When a complex of interstitial H and a S atom occupying an O lattice site (Hᵢ–S_O) in α-quartz O₂Si (space group P3₂21, trigonal) (charge -1, atom: S with 2 Si at 2.02 to 2.40 Å, part of the defect) is calculated with r2SCAN, the ground-state Bader charge of S is -1.36 e.

When S diffusing interstitially in Rh (space group Fm3̄m, cubic) (at the highest saddle for diffusion in three dimensions, S next to 4 Rh) is calculated with r2SCAN, the QTAIM atomic charge q(S) is -0.14 e and the Bader atomic volume of sulfur is 10.7 Å^3.